DFT results

When the (101) face of stannite Cu2ZnSiTe4 [I-42m] (top layer a half-occupied layer of Zn, then Te, from the bulk band edges) is calculated with r2SCAN+rVV10, the ionization energy is 4.8 eV. We ran r2SCAN with HSE06 band edges on a gallium monovacancy in GaAl3N4 [P-43m] (optimal growth conditions for forming the defect) and found that its E_form (EF at midgap) is 7.46 eV. When the (111) face of LuCu2O4 [C2/c] (top layer O, then Cu, from the bulk band edges) is calculated with r²SCAN, the E_vac − E_CBM is 5.5 eV. When Ba8ZrTi7O24 [I4mm] is calculated with r²SCAN, the energy above the convex hull is 5 meV atom⁻¹, the cohesive energy is 6.50 eV atom⁻¹ and the ρ is 6.01 g/cm^3. We ran r²SCAN on the (112) face of Ag6GeO4(SO4) [I41/amd] (top layer Ag, then O) and found that its specific surface energy is 0.5 J m-2. We ran r2SCAN+rVV10 on the (100) face of Sb4(P2Se6)3 [P21/c] (top layer 2 Se, then Se) and found that its Δz of surface Se (positive away from the slab center) is -0.04 angstrom. When CaEuBr4 [P2/m] is calculated with r2SCAN+rVV10, the monolayer electron affinity χ is 2.71 eV, the net magnetisation M of the isolated layer is 7 μB per formula unit, the geometric thickness of one layer (without vdW radii) is 3.20 angstrom, the strain ε of the layer when freed from the bulk is 0.0 %, the stacking period per layer in the parent crystal is 6.23 angstrom and the shortest interatomic distance between layers is 3.90 angstrom. We ran r²SCAN on the (001) surface of Fe7Co [C2/m] (ending in half a plane of Fe over Fe, Fe, Fe and Co) and found that its Δz of surface Fe (positive away from the slab center) is -0.06 angstrom. When the (0001) face of SrPtSbO6 [P312] (top layer a half-occupied layer of Sr, then 3 O) is calculated with r²SCAN, the vacuum work function is 3.8 eV. When the (010) face of Ba4Ir3O10 [P21/c] (top layer O, then IrO2) is calculated with r²SCAN, the tensile surface stress τ averaged over in-plane directions is 0.8 N/m. We ran r2SCAN+rVV10 with HSE06 band edges on interstitial Mg in Mg3ZnTe4 [P-43m] and found that its number of unpaired spins in charge state +2 is 0.00, its number of unpaired spins in charge state +1 is 1 and its number of unpaired spins in charge state 0 is 0.00. When the (210) face of ZrRhP [Pnma] (top layer P, then Zr) is calculated with r²SCAN, the tensile surface stress τ averaged over in-plane directions is 1.9 N/m. We ran r²SCAN on the (100) face of YCrB4 [Pbam] (top layer B (out of YCrB2), then B, YCrB (out of YCrB2) and B) and found that its specific surface energy is 3.1 J m-2. When the (10-10) face of ZrRu6P4 [P-6m2] (top layer Ru, then 2 P) is calculated with r²SCAN, the vacuum work function is 4.1 eV. When aluminum incorporated on the silicon sublattice adjacent to a nitrogen monovacancy in beta-Si3N4 is calculated with HSE, the metastable trap level Et − Ev (1+/2+) is 1.42 eV, the metastable trap depth Ec − Et (1+/2+) is 4.36 eV, the metastable trap level Et − Ev (0/1+) is 0.48 eV and the metastable trap depth Ec − Et (0/1+) is 5.29 eV. We ran r2SCAN+U+rVV10 on MnRe2O8 [C2/m] and found that its E_exfol is 26.7 meV Å⁻², its exfoliation energy E_exf is 72 meV atom⁻¹ and its ionisation energy I of the free-standing layer is 7.63 eV.